formula; space group; functional; remark; K/G; longitudinal wave velocity [km/s]; S-wave velocity VS [km/s]; mean acoustic wave velocity [km/s]; ΘD [K]; amorphous limit of the lattice thermal conductivity [W/mK]
Cu2InGaTe2Se2; C2; r2SCAN+rVV10; -; 2.41; 4.00; 2.07; 2.31; 234; 0.52
ScHf2Zn9; R-3m; r²SCAN; metallic, and in good metals electrons carry most of the heat; 1.82; 4.69; 2.64; 2.94; 348; 0.88